Calculated properties

Crystal	Space group	System	Functional	Remark	Surface energy per unit area [J/m^2]	measured
MoSi2C3(010) surface	Imm2	4.8 Å thick film	SevenNet-l3i5 (machine-learned potential)	-	1.8	-
thenardite (Na2SO4)	-	(010) facet, 7.3 Å thick film	rSCAN	doubtful: it includes the strain energy of another functional's geometry	0.5	-
InGa3As2Sb2(11-20) surface	P3m1	4.3 Å thick film	GGA-PBE	-	0.3	-
Ta2C	Fd-3m	(001) surface, 8.8 Å film	r²SCAN	-	2.4	-
AgHf2N3(11-20) surface	R-3m	6.5 Å thick film	PET-OMAD-S (machine-learned potential)	-	1.7	-
β-MnO2(001) surface	-	4.3 Å thick film	SevenNet-0 (machine-learned potential)	not the ground state	1.8	-
HfZrSi2(010) surface	Pmc21	15.7 Å thick film	GGA-PBEsol	-	2.5	-
Cu2O(111) surface	Pn-3m	9.8 Å thick film	PBE+rVV10L	doubtful: it includes the strain energy of another functional's geometry	0.9	-
TaW(010) surface	Cmmm	11.4 Å thick film	GGA-PBEsol	-	3.0	-
WRu3(0001) surface	P63/mmc	4.3 Å thick film	GGA-PBEsol	-	2.8	-
CoNiB2	Amm2	(110) surface, 4.1 Å film	PET-OMat-S (machine-learned potential)	-	1.7	-
InAl3As4	Cm	(010) surface, 8.2 Å film	PET-OMAD-S (machine-learned potential)	-	0.6	-
rock-salt RbBr	Fm-3m	(001) surface, 17.0 Å film	SCAN	doubtful: it includes the strain energy of another functional's geometry	0.1	-
Au4Cu	R-3m	(10-11) surface, 10.1 Å film	r²SCAN	doubtful: it includes the strain energy of another functional's geometry	1.1	Cu0.2Au0.8 (alloy): mean surface energy = 1.14 J/m² (1123 K)
Ni2Cu3(001) surface	Immm	6.2 Å thick film	MACE-MPA-0 (machine-learned potential)	-	1.6	-
HfZrO4(010) surface	Pc	10.1 Å thick film	GGA-PBEsol	-	1.9	-